Formula, Space group, Theory, "Near-Fermi-level density of states (DOS, window half-width ≈ 0.2 eV) [states/eV per atom]", Mean magnitude of the group velocity on the Fermi surface [10⁵ m/s], G_VRH [GPa], VRH Young's modulus [GPa], Elastic modulus C11 [GPa], Elastic modulus C12 [GPa]
CaPdZnGe, R3m, PBEsol, 0.459, 5.722, 26.52, 70.14, 136.5, 79.44